{"compound": "orthorhombic HgZnS2", "space_group": "Pmn2_1", "method": "r²SCAN+D3(BJ)+SOC", "remark": "doubtful", "directionally averaged hole effective mass (harmonic mean) [m0]": 0.303}
{"compound": "half-Heusler HfRhAs", "space_group": "F-43m", "system": "(110) surface, 6.4 Å film", "method": "GAM", "E_surf [J/m^2]": 1.43}